Q: What does r²SCAN give for LaFeGeSi (P2_1/m, no. 11)?
A: The Vzz(Ge) is -9.82 ×10²¹ V/m², the EFG asymmetry (Ge) is 0.71, the magnitude of e²qQ/h at the Ge site is 46.5 MHz, the frequency of the uppermost Ge NQR line is 7.43 MHz, the Vzz(Si) is 1.33 ×10²¹ V/m² and the EFG asymmetry (Si) is 0.29.